Simulation summary

Crystal & System & Theory & Remark & log10 of the site-normalised net rate (s⁻¹) at 150 °C, parallel reactions not considered & log10 of the site-normalised net rate (s⁻¹) at 250 °C, parallel reactions not considered & log10 of the site-normalised net rate (s⁻¹) at 350 °C, parallel reactions not considered \\
\hline
amorphous SiO2 with 4.1 OH per nm² & reaction Ru(tmm)(CO)3 → Ru(tmm)(CO)2* + CO (Ru(tmm)(CO)3 = tricarbonyl(trimethylenemethane)ruthenium) at a full inhibitor layer of octylphosphonic acid (bound by OctPO3H2 + OH* → PC8H18O3* + H2O; 4.1 per nm²), 1.45 nm² cell, gas at 10 Pa & transition-state theory on r²SCAN+rVV10 & not checked against measurements; from a constrained structure, not a true saddle; one patch of a glass that a learned potential made; the final products' energy is unknown; the slab has a lower form; with estimated vibrations & -71.0 & -57.7 & -48.7 \\